Computed values

At the RPBE level, Cu substituting for Al at the Σ9 (221)[1-10] symmetric tilt grain boundary in CsCl-type RuAl (one segregated atom for every 0.80 nm² of boundary) (remark: not checked against measurements) shows a min E<sub>seg</sub> vs. substitutional solute in bulk RuAl (E<sub>seg</sub> < 0: segregation favored) of -0.39 eV.